{"compound": "NH3* + O* → NH2* + OH* on Ru(0001) predosed to 5.9 O per nm²", "system": "1.02 nm² cell", "method": "r2SCAN+rVV10//rev-vdW-DF2", "remark": "not checked against measurements", "reaction energy (each species adsorbed separately) [eV]": 0.99}
{"compound": "bare Mo(110) slab", "system": "reaction MoO2Cl2 → MoOCl2* + O* at a full inhibitor layer of phenol (bound by phenol → C6H5O* + ½ H2; 2.6 per nm²), 1.54 nm² cell", "method": "optB88-vdW//r2SCAN+rVV10", "remark": "not checked against measurements", "reaction energy (from the separated reactants to the adsorbed products) [eV]": -1.33}